DFT results

β-Si3N4(0001) with surface densities of 6.0 NH2/nm² and 6.0 NH/nm², etch step (*N)2SiF2 + FNO(g) → (*N)SiF3 + *N(NO) (FNO breaking the Si-N back bond; once the site has reacted with 1 HF; the site also has a dative bond to *NH2), 1.50 nm² cell by rev-vdW-DF2//r2SCAN+rVV10 (remark: not checked against measurements; other bonds change too) => E_rxn at the lowest-energy site found, separated reactants → product -0.63 eV
the reaction cyclo[C(CH2CH3)CH2CH2CH2CH2]* → cyclo[C(CH2CH3)CH2CH2CH2CH]* + H* on Ru/Si-terminated CsCl-type RuSi(110) by rev-vdW-DF2 (remark: this method missed its lab check) => energy barrier for the surface reaction from the adsorbed initial state 0.30 eV
dissociation of adsorbed SiI into adsorbed I and Si on Si-terminated tetragonal MoSi2(112) by rev-vdW-DF2 (remark: not checked against measurements; the surface itself rearranges) => reaction energy with each species adsorbed separately -0.55 eV
reaction RuCp2* + O* → Ru(cyclo[CCHCHCHCH])(Cp)* + OH* on Ru(0001) by r2SCAN+rVV10//rev-vdW-DF2 (remark: the same calculation in rev-vdW-DF2 missed its lab check) => activation energy relative to the separately adsorbed reactants 0.93 eV
fluorinated monoclinic HfO2(-111), with 18.3 F per nm², one impact of a neutral 5 eV F atom, incident along the normal, on a line that passes 1.14 Å from F 1.0 Å above the top and 1.30 Å from Hf 0.5 Å below the top, slab at 0 K by r2SCAN+rVV10 on r2SCAN geometries (remark: not checked against measurements; one trajectory, not a mean) => lasting energy change (of the relaxed slab holding the F and whatever left it, at rest, over the untouched slab and the free projectile) -1.14 eV
cubic Cu (copper) (Fm-3m), Cu-site Hf at the energy barrier top for 1/6[11-2] shear on (111) by PBEsol on r2SCAN geometries (remark: not checked against measurements) => E_seg at the site nearest the fault plane, negative for binding -0.126 eV
zinc blende boron arsenide, Si_{As} center, charge -1, no free-carrier scattering, 1e20 defects/cm³ by HSE06 (partly with r2SCAN force constants) + T-matrix and Boltzmann transport (remark: the same calculation in r2SCAN missed its lab check on dopants that give free carriers) => average mass-only phonon-defect scattering rate at 1.5 THz 0.079 ns⁻¹, average mass-only phonon-defect scattering rate at 2 THz 0.25 ns⁻¹, average mass-only phonon-defect scattering rate at 3 THz 1.3 ns⁻¹, average mass-only phonon-defect scattering rate at 4 THz 4.6 ns⁻¹, average mass-only phonon-defect scattering rate at 6 THz 31 ns⁻¹, average mass-only phonon-defect scattering rate at 8 THz 55 ns⁻¹
NMe3 adsorbed on amorphous Si2N2O with 1.7 NH2, 3.4 OH and 3.4 NH per nm², coverage 0.85 per nm², intact by r2SCAN+rVV10 (remark: one small patch, and a learned potential made the glass; the surface is metastable, as it has a lower form) => adsorbate net charge from Bader analysis 0.09 e, change in vacuum level on adsorption -0.70 eV
reaction CdBr2(g) + e⁻ → CdBr⁻(g) + Br(g) by B2GP-PLYP-D3(BJ)//ωB97X-D3(BJ) (remark: not checked against measurements) => 0 K thermochemical threshold energy 0.97 eV
SiC (P63mc), double Shockley stacking fault (6,2) on (0001), 4H polytype, Zhdanov numbers counted towards the Si face, repeated every 50 Å by r²SCAN (remark: not checked against measurements) => calculated decrease in band gap 0.673 eV, valence-band offset relative to the perfect crystal (positive when the edge is higher) 0.040 eV, conduction band offset relative to the perfect crystal (positive upward) -0.633 eV
an O vacancy in amorphous InGaZnO4 of low density (5.53 g/cm³), mean over 5 sites with 2 In + 1 Ga around the O site, Fermi level at the conduction band minimum, against ½O2 by HSE (remark: a learned potential made the glass; not checked against measurements; some of its traps are shallow in r2SCAN, and may ionise in a larger cell) => formation energy at charge 0 2.90 eV
reaction TaH3Cp2* → TaH3(Cp)* + (Cp)* on Si-terminated TaSi2(10-12) by harmonic transition-state theory on r2SCAN+rVV10//rev-vdW-DF2 (remark: the same calculation in rev-vdW-DF2 missed its lab check on barriers; the surface itself rearranges; it probably has a faster way to split; DFT didn't follow the whole path) => log10 of the reverse rate constant in s⁻¹ at 300 °C, per site at unit coverages -6.4
Pca2_1 Hf0.5Zr0.5O2 (101) slab in vacuum (8 cation layers), polar axis c, Hf and Zr in alternate planes, with 2 × (OH⁻ added on the positive face and H⁺ added on the negative face) per 37 Å² cell by r2SCAN+rVV10 (remark: not checked against measurements; it may have no barrier to the lower form; only metastable) => polar displacement at the film centre normalised to bulk, projected on the bulk polarisation direction 192 %, mid-film cation–anion polar displacement (in-plane magnitude) 0.378 Å, out-of-plane cation displacement relative to the anions at the slab centre (towards the positive face) 0.406 Å
the product complex of the gas-phase protolysis Rh(C2H4)2Cp + N2H4 → Rh(NH2NH)(C2H4)2 + CpH, singlet by PW6B95-D3(BJ)//ωB97X-D3(BJ) (remark: not checked against measurements) => enthalpy change from the free reactants at 298 K 79.7 kJ mol⁻¹
amorphous SiO2 with 4.1 OH per nm², band of the Si-Cl stretch of Cl bonded to Si (mixed with the skeletal bend at Si bonded to two C, Cl and O; one mode per cell) at the reacting site after the step O-H* + SiMe3Cl → O-SiMe2Cl* + CH4, 1.5 nm² cell by GGA-PBEsol (remark: not checked against measurements; one small patch, and a learned potential made the glass; the product may have lower forms; less sure, as it couples to atoms that were held; rough, from few k-points) => infrared intensity per cell, sum of the two in-plane polarizations 99 km/mol
Cu_i in amorphous WO3, mean over cells' lowest sites by PBEsol on r2SCAN geometries (remark: not checked against measurements; a learned potential made the glass) => (+2/+1) level relative to the valence band maximum 1.26 eV
skutterudite LaPt4Ge12, r2SCAN structure by r2SCAN with spin–orbit coupling => resistivity–mean free path product, constant-λ approximation 20.4 ×10⁻¹⁶ Ω m²
AlN in the flat-layer P6_3/mmc-type hexagonal structure (planarity imposed), with Mg on 25% and Ta on 12.5% of cation sites, stress-free, one quasi-random Al30Mg12Ta6N48 cell by r2SCAN+rVV10 => effective CN of N 4.6, average bond length of N 1.995 Å
reaction IrCp(CO)2(g) → Ir(s) + 19/4 C(s) + CO2(g) + 5/4 CH4(g) by r2SCAN+rVV10//rev-vdW-DF2 (remark: this method missed its lab check, putting depositions too far uphill) => electronic reaction energy ΔE_r -3.79 eV, free energy of reaction, ΔG_r, at 200 °C and a partial pressure of 1 bar for each gas -4.25 eV, free energy of reaction, ΔG_r, at 300 °C and a partial pressure of 1 bar for each gas -4.34 eV, free energy of reaction, ΔG_r, at 400 °C and a partial pressure of 1 bar for each gas -4.42 eV
orthorhombic NbPtGe (Pnma), r2SCAN structure, axes b < a < c by GGA-PBEsol => ballistic conductance per unit area across the (001) plane 0.391 ×10¹⁵ S/m², ballistic conductance per unit area across the (100) plane 0.365 ×10¹⁵ S/m², ballistic conductance per unit area across the (010) plane 0.367 ×10¹⁵ S/m², ballistic conductance per unit area across the (110) plane 0.363 ×10¹⁵ S/m², ballistic conductance per unit area across the (101) plane 0.380 ×10¹⁵ S/m², ballistic conductance per unit area across the (011) plane 0.363 ×10¹⁵ S/m²
pristine TiN(100) against an amorphous SiO2 surface carrying 4.1 OH groups per nm², initial uptake of MoOCl4 with no inhibitor, precursor at 10 Pa by transition-state theory on optB88-vdW//r2SCAN+rVV10 (no better than guessing on published processes) (remark: r2SCAN+rVV10 missed its lab check on sticking probabilities; first steps on ideal surfaces, not a film's selectivity; one patch of a glass that a learned potential made; the slab has a lower form; this approach missed its lab check on selectivity; uptake on TiN(100) may be too high) => log10 of the uptake rate ratio, TiN(100) versus SiO2, 250 °C 1.1, log10 of the uptake rate ratio, TiN(100) versus SiO2, 400 °C 1.9, log10 of the uptake rate ratio, TiN(100) versus SiO2, 550 °C 2.4
zinc blende Al0.75Sc0.25N with compensating vacancies on 4.17% of the cation sites and compensating vacancies on 4.17% of the N sites, stress-free, one quasi-random Al34Sc12N46 cell by r2SCAN+rVV10 => mean net Bader charge of Sc 1.86 e, mean net Bader charge of Al 2.48 e, mean net Bader charge of N -2.32 e
wurtzite-structure AlN containing 4.17 at.% zinc and 4.17 at.% tin relative to total cations, stress-free, one quasi-random Al44Zn2Sn2N48 cell by r2SCAN+rVV10 => density 3.635 g/cm³, effective polar phonon frequency normal to the c axis 656 cm-1, effective polar phonon frequency along c 602 cm-1
W segregated at the fcc Rh Σ5 (310)[001] symmetric tilt GB, substituting for Rh, 1.09 solute atoms per nm² by PBEsol + Landauer transport (remark: the same calculation in r2SCAN missed its lab check on pure metals' clean boundaries; may not be converged) => increase in resistance-area product over the clean boundary 0.029 fΩ m², area-specific resistance 0.572 fΩ m², mean electron reflection probability 57.4 %, Landauer–Büttiker conductance per unit area 1.003 ×10¹⁵ S/m²